Simulation summary

transition-state theory on HSE06-D3(BJ)//r²SCAN+rVV10 run on bare noncrystalline HfO2, reaction [C4H9S]* + MoO2Cl2 → Cl* + [C4H9S]MoO2Cl at a full inhibitor layer of butanethiol (bound by BuSH → C4H9S* + H*; 0.8 per nm²), cell footprint 1.19 nm², gas pressure set to 10 Pa (remark: not checked against measurements; an unconfirmed saddle; in the adsorbed product the ligand only bridges to the surface; one patch of a glass that a learned potential made; with estimated vibrations) finished: log10(net TOF / s⁻¹) at 250 °C, without competing reactions = -2.7, log10(net TOF / s⁻¹) at 400 °C, without competing reactions = 2.1, log10(net TOF / s⁻¹) at 550 °C, without competing reactions = 3.9